Calculated properties

O vacancy with added H and OH near the interface of amorphous SiO2 on monolayer MoS2, 1.8 Å into the amorphous SiO2 from interface 1 by HSE06+D3(BJ) (remark: one site in one model; a lower structure may be missing; not checked against measurements) → passivation reaction energy (negative if exothermic) exchanging atoms with H2 molecules and O2 molecules (Fermi level at mid-gap of monolayer MoS2) -5.45 eV, passivation reaction energy (negative if exothermic) from H2O (Fermi level at mid-gap of monolayer MoS2) -2.83 eV
m-ZrO2 (001) slab in vacuum (P21/c, 6 cation layers), 2×1 cell, bare, doped with 1 Ca for Zr and 1 O vacancy per 54 Å² cell, dopants in the second cation layer by one-shot HSE06 on r2SCAN+rVV10 orbitals and geometries (remark: not checked against measurements; includes a move of the O vacancy to the surface) → Ca incorporation energy per Ca (rock-salt CaO in, monoclinic ZrO2 out) 0.198 eV per Ca
HfZrO4 (Pc), F on O's site, on the O site with 1 Hf + 2 Zr neighbours at a mean 2.11 Å, net spin 0 μB at charge +1 and 1 μB at charge 0, in a metastable form at charge +1 by DD-r2SCAN (remark: the carrier changes its orbital on the way; from an extrapolated curve; such barriers missed their lab check, and real ones can be far lower) → classical barrier for electron capture at charge state +1 (configuration-coordinate diagram) 0.01 eV, E_b (Marcus), electron capture, q = +1 0.02 eV
a 6-atom Fe cluster on Rh(111), lowest form found, unreacted with the surface by r2SCAN+rVV10 (remark: this method missed its lab check; the slab's magnetism may be an artefact) → energy gain per atom on clustering of isolated adatoms (positive if clustering is favorable) 0.28 eV, energy per atom above the bulk-metal reference 0.33 eV, energy released per atom on forming the adsorbed cluster from free gas-phase atoms (positive if exothermic) 4.56 eV, dissociation energy into adsorbed 4-atom and 2-atom clusters 0.70 eV, dissociation energy into adsorbed 3-atom and 3-atom clusters 0.70 eV